Calculated properties

Within DFT-r2SCAN, a neutral W vacancy in WMo [Fd-3m] (W-rich) is found to have a defect formation energy of 3.39 eV.
A neutral Sr vacancy in SrAg4Sb2 [R-3m] (Sr-rich) was studied in DFT-r2SCAN, where its defect formation energy equals 3.13 eV.
Within DFT-r2SCAN, a neutral oxygen vacancy (V_O) in Sc2Ba3O6 [I4/mmm] (8g (0, 0.5, 0.09), oxygen-rich growth) is found to have a defect formation energy of 6.11 eV.
A neutral niobium vacancy (V_Nb) in Nb6Mg3O11 [P-3m1] (Nb-rich regime) was studied in DFT-r2SCAN, where its defect formation energy equals 3.70 eV.
A neutral nickel vacancy (V_Ni) in hexagonal nickel(II) selenide [P63/mmc] (Ni-rich regime) was studied in DFT-r2SCAN, where its defect formation energy equals 0.46 eV.
A neutral zinc vacancy (V_Zn) in Zn5TeSe4 [I-4m2] (in the zinc-rich limit, 4e position at fractional coordinates 0, 0, 0.19) was studied in DFT-r2SCAN, where its defect formation energy equals 2.75 eV.
Within r²SCAN+U, a neutral oxygen vacancy (Vac_O) in V13BaO18 [P1] (1a site (0.41, 0.46, 0.78), O-rich conditions) is found to have a defect formation energy of 5.61 eV.
Within DFT-r2SCAN, a neutral oxygen vacancy (V_O) in MgCu2O4 [I41/a] (O-rich regime) is found to have a defect formation energy of 1.82 eV.
Within DFT-r2SCAN, a neutral arsenic vacancy (V_As) in PdAsS [P213] (As-rich regime) is found to have a defect formation energy of 1.59 eV.
A neutral indium vacancy (V_In) in In2Zr [I41/amd] (in the indium-rich limit, 8e position at fractional coordinates 0, 0.25, 0.12) was studied in DFT-r2SCAN, where its defect formation energy equals 0.90 eV.
Within DFT-r2SCAN, a neutral B vacancy in CaAl2O(BO3)2 [R-3c] (B-rich) is found to have a defect formation energy of 10.71 eV.
Within r²SCAN+U+rVV10, a neutral oxygen vacancy (V_O) in MoCoTeO6 [P21212] (O-rich chemical potential, lattice site 4c, frac. coords. [0.22, 0.32, 0.11]) is found to have a defect formation energy of 3.73 eV.
Within DFT-r2SCAN, a neutral calcium vacancy (V_Ca) in K2NiF4-type C2S (Ca-rich regime) is found to have a defect formation energy of 9.09 eV.
A neutral iron vacancy (V_Fe) in PtFe3N [Pm-3m] (Fe-rich regime) was studied in DFT-r2SCAN, where its defect formation energy equals 0.79 eV.
Within DFT-r2SCAN, a neutral germanium vacancy (V_Ge) in Cu2Ge [P-62m] (2d site at (1/3, 2/3, 0.5), Ge-rich limit) is found to have a defect formation energy of -0.70 eV.
Within DFT-r2SCAN, a neutral manganese vacancy (V_Mn) in PtMn2Ti [P4/mmm] (Mn-rich regime) is found to have a defect formation energy of 1.91 eV.